## SnSi3CGe3 (Cm)
PBE results
heat of formation: 0.19 eV/atom

## Sn2N2S (P63/mmc)
RPBE results
volume per atom: 16.2 Å³/atom

## Ga2CS (P3m1)
HSE06 results
computed smallest direct gap: 2.496 eV

## Ge2BiSbS5 (Cm), -1.5% uniaxial strain along [001]
PBEsol results
E_strain: 1.549 meV atom⁻¹
uniaxial stress (tension positive): -1.354 GPa

## orthorhombic TaTi₃Zn₂Si₂ (#63)
optB88-vdW results
remark: doubtful: it includes the strain energy of another functional's geometry
heat of formation: -0.30 eV/atom

## orthorhombic Ag₃Zn₃Ge₂ (#25), (001) biaxial strain, ε∥ = +2.4%, ε⊥ = 0
PBE results
density of states within about 0.2 eV of the Fermi energy: 0.368 states/eV per atom
average in-plane stress (tensile positive): 3.190 GPa

## trigonal CSi₃ (#156)
r2SCAN results
remark: without LO-TO splitting
maximum zone-center phonon frequency (no LO-TO splitting): 747 cm^-1

## orthorhombic PtNiCu₂Al₄ (#47), biaxially strained by -1% in the (001) plane
PBEsol results
longest center-to-vertex distance in the Al coordination polyhedron: 3.134 angstrom
(001) out-of-plane strain: 1.545 %